When the reaction Mo(CH2CHCH2)Cp(CO)* → MoCp(CO)* + CH2CHCH2* on Mo(111) is calculated with RPBE//rev-vdW-DF2 (remark: further bonds break past the saddle), the activation barrier from the adsorbed reactant is 0.41 eV.
We ran rev-vdW-DF2 on RhCl(CO)2* dissociation to Rh(CO)2* + Cl* on NH/Rh(111) with 4.0 NH species/nm² (A = 1.01 nm²) (remark: this method missed its lab check on clean surfaces' barriers) and found that its activation barrier from the adsorbed reactant is 0.57 eV, its energy of the transition state relative to the gas-phase reactant is -2.88 eV and its energy of the transition state less that on the clean surface, both relative to the gas is 0.47 eV.
We ran RPBE//rev-vdW-DF2 on the reaction Ru(cyclo[C(CH2CH2)CHCHCHCH])* → Ru* + cyclo[C(CH2CH2)CHCHCHCH]* on Ru(10-11) (remark: DFT didn't follow the whole path) and found that its activation barrier from the adsorbed reactant is 2.04 eV.
We ran optB88-vdW//rev-vdW-DF2 on the reaction CH3* → CH2* + H* on Ir(111) (remark: the same calculation in rev-vdW-DF2 missed its lab check) and found that its activation barrier from the adsorbed reactant is 0.43 eV.
We ran RPBE//rev-vdW-DF2 on the reaction Mo(HI)(NH)* → Mo(NH)* + HI* on Mo/N-terminated β-Mo2N(001) and found that its activation barrier from the adsorbed reactant is 0.32 eV.
We ran optB88-vdW//rev-vdW-DF2 on the surface reaction CHCHCHC_ads → CHCHC_ads + CH_ads over Pt(111) (remark: the same calculation in rev-vdW-DF2 missed its lab check) and found that its activation barrier from the adsorbed reactant is 1.35 eV.
We ran optB88-vdW//rev-vdW-DF2 on dissociation of adsorbed SiClF3 into SiClF2* and F* on Si-terminated C54 TiSi2(111) (remark: the same calculation in rev-vdW-DF2 missed its lab check; DFT didn't follow the whole path) and found that its activation barrier from the adsorbed reactant is 0.80 eV and its energy of the transition state relative to the gas-phase reactant is 0.46 eV.